Simulation summary

DFT-PBEsol run on KN₃ [R3̄m, No. 166], [11̄00], [112̄0] shear strain component = +4.5% finished: energy relative to the unstrained structure = 0.759 meV per atom, shear stress τ = 0.268 GPa
hybrid DFT (HSE06) run on KZnAs [P6̄m2, No. 187] finished: theoretical band gap E_g = 1.0 eV
MS-B86bl run on CsCuC2 [P42/mmc], -0.75% uniaxial strain along [110] finished: V/N = 30 Å³ per atom
N12 run on La2AsS [P4/mmm] finished: elastic constant C13 = 21.93 GPa, elastic constant C33 = 187.9 GPa, elastic constant C44 = 26.75 GPa, Hill-averaged Poisson ratio = 0.264, isotropic aggregate V_P = 4.673 km s⁻¹, isotropic aggregate V_S = 2.647 km s⁻¹
EAM (force field) run on Ti₂PtPd [P4/mmm, No. 123] finished: V/N = 16 Å³ per atom
DFT (r2SCAN) run on AgInGeTe₃S [P1, No. 1] finished: bulk modulus B = 26 GPa
mBJ run on Al3AsSb2 [Pmm2] finished: orientationally averaged effective hole mass (harmonic average) = 0.346 m_e
hybrid DFT (HSE06) run on In₃Y₂SbTe₆ [Cm, No. 8] finished: V/N = 35 Å³ per atom
DFT-PBEsol run on Au₂AgZn [Pm, No. 6] finished: theoretical band gap E_g = 0.0 eV
HLE17 run on lonsdaleite Si, uniaxial strain ∥ [0001]: -0.5% finished: theoretical direct band gap = 1.696 eV [experimental value: unstrained Si (diamond, Fd-3m): smallest direct gap 3.4 eV (approximate)]
MACE-MPA-0+D3(BJ) (machine-learned potential) run on Cs₂AcLaS₃O [Pm, No. 6] (remark: without LO-TO splitting) finished: highest-frequency Γ mode without LO–TO splitting = 344 1/cm
SCAN run on Ru₂O₃ [C2/c, No. 15] (remark: doubtful: it includes the strain energy of another functional's geometry) finished: ΔH_f = -0.9 eV per atom
LAK run on YSbO3 [R3m] finished: V/N = 18 Å³ per atom
DFT-PBEsol run on ZnHgTeSe [Cm, No. 8] finished: bulk modulus B = 51 GPa
hybrid DFT (HSE06) run on AgGaSe₂ [I4̄2d, No. 122], lattice parameters set to AgGaS₂ values finished: theoretical band gap E_g = 1.9 eV [experimental value: unstrained AgGaSe2 (chalcopyrite, I-42d): band gap 1.74 eV (direct)]
PET-MAD-S 1.6 (machine-learned potential) run on Ta₂Pd [P4/nmm, No. 129] finished: shear modulus (VRH average) = 50.30 GPa, E_Hill = 137.0 GPa, elastic constant C11 = 196.7 GPa, elastic constant C12 = 171.1 GPa, elastic constant C13 = 133.9 GPa, elastic constant C33 = 219.0 GPa
PET-OMat-S (machine-learned potential) run on FeCu₃ [P4/mmm, No. 123] (remark: doubtful) finished: V/N = 12 Å³ per atom
DFT-PBEsol run on NaCdSb [P4/nmm, No. 129] finished: theoretical band gap E_g = 0.1 eV
DFT-PBEsol run on HfAuAl [F4̄3m, No. 216] finished: Hill-averaged Poisson ratio = 0.297, isotropic aggregate V_P = 4.441 km s⁻¹, isotropic aggregate V_S = 2.386 km s⁻¹, Debye temperature from elastic constants = 291.7 K
DFT (r2SCAN) run on Si₃C [R3m, No. 160], under an applied pressure of 2.5 GPa (remark: doubtful: the k-mesh, or the interpolation on it, may be too coarse) finished: electronic density of states near the Fermi level (within about 0.2 eV) = 0.164 states/eV per atom, Fermi-surface average of v_F = 6.813 10⁵ m/s, direction-averaged Drude plasma frequency = 3.866 eV, basal-plane Drude plasma energy ħω_p = 4.138 eV, Drude plasma frequency for light polarized along c = 3.256 eV, direction-averaged resistivity scaling figure of merit (ρ_0λ) = 24.03 10⁻¹⁶ Ω m²
PET-OMat-S (machine-learned potential) run on Ti2HfN3 [Immm] finished: shear modulus (VRH average) = 144.8 GPa, E_Hill = 365.3 GPa, Hill-averaged Poisson ratio = 0.262, isotropic aggregate V_P = 7.301 km s⁻¹, isotropic aggregate V_S = 4.149 km s⁻¹, Debye temperature from elastic constants = 629.0 K
PET-OMat-S+D3(BJ) (machine-learned potential) run on ScGaN₂ [R3̄m, No. 166], +2% strain along [0001], no Poisson relaxation finished: energy relative to the unstrained structure = 5.002 meV per atom, uniaxial stress (tension positive) = 7.614 GPa
r²SCAN+SOC run on Be₂CdZn₂Te₅ [R3m, No. 160] finished: ΔH_f = -0.5 eV per atom
r²SCAN+D3(BJ) run on SiAsH [R3m, No. 160] finished: V/N = 19 Å³ per atom